With PBEsol on HSE06 geometries, we obtain for a B-on-Si substitution complexed with a C-on-O substitution (B_Si–C_O) in low quartz (SiO₂) (charge -1, spin 1, about C1 symmetry, nucleus: O with 2 Si at 1.60 to 1.63 Å, 2.78 Å from the atom with the most spin) an isotropic ¹⁷O hyperfine coupling a of -13.9 MHz, an axial ¹⁷O hyperfine coupling b (A∥ = a + 2b) of -2.01 MHz, a quadrupole coupling eQVzz/h of ¹⁷O of -4.99 MHz and a net spin on the atom (in its Voronoi cell) of 0.036 electrons.